Formula  Space group  Method  Calculated electronic band gap [eV]  measured
Na3Ba2NpSe6  C2/m  hybrid DFT (HSE06)  1.0  -
Pd(AsF6)Br  P1  hybrid DFT (HSE06)  1.4  -
C2H10Co2F4N2O6P2  C2/c  r²SCAN+rVV10  1.8  -
La3Y2  P-3m1  DFT (r2SCAN)  0.0  -
KNaCoBr4  P21/m  hybrid DFT (HSE06)  4.2  -
Na4FeCl6F  F-43m  r²SCAN+U+rVV10  2.4  -
ordered Hf3In0.5Al0.5  P4/mmm  DFT (r2SCAN)  0.0  -
KCoS2  P-3m1  hybrid DFT (HSE06)  2.2  -
NiCrAsO6  P42nm  hybrid DFT (HSE06)  0.5  -
La8AgZn2  C2/m  DFT (r2SCAN)  0.0  -
SbOBr  C2/m  hybrid DFT (HSE06)  2.5  -
WCo2Rh  Amm2  DFT (r2SCAN)  0.0  -
TiNbO4  Cmmm  hybrid DFT (HSE06)  0.0  -
TiO(SeO4)  Pnma  hybrid DFT (HSE06)  3.9  -
Cr2Te2ICl  Pmm2  r²SCAN+rVV10  0.0  -
Te3Se4  C2/m  hybrid DFT (HSE06)  0.0  -
K2AgAlH6  I4/mmm  DFT (r2SCAN)  0.9  -
Tl2SnGeBr6  P21/c  r²SCAN+rVV10  1.3  -
TlHgScBr6  P312  hybrid DFT (HSE06)  2.7  -
BaNbS4  C2/c  hybrid DFT (HSE06)  0.0  -
AuC3NH5Cl  P21/m  r²SCAN+rVV10  3.6  -
K3Ca2TcO6  C2/m  DFT (r2SCAN)  0.4  -
LiBaVF6  C2  r²SCAN+U  1.9  -
Cr2PaIO8  Cmmm  hybrid DFT (HSE06)  2.6  -
La3SnS6  Cmc21  r²SCAN+rVV10  0.0  -
RbLiPuS3  P21/m  hybrid DFT (HSE06)  1.7  -
uranyl metavanadate  Pnma  hybrid DFT (HSE06)  3.9  -
CaMgAu4  P6/mmm  hybrid DFT (HSE06)  0.0  -
NaLiWF6  C2/c  hybrid DFT (HSE06)  2.1  -
monoclinic tungsten trioxide  P21/c  GW (G0W0@r²SCAN)  3.1  band gap = 2.8 eV (n-type)
WF5  C2/c  hybrid DFT (HSE06)  1.6  -
CaAgAsO4  Cmcm  hybrid DFT (HSE06)  3.1  -